* bismuth tantalate (space group No. 88): hybrid DFT (HSE06) lowest zone-centre optic mode frequency (negative when imaginary) 51.49 cm⁻¹
* ScHg2AgSe3S (space group No. 8): DFT (PBEsol) me* 0.19 m_0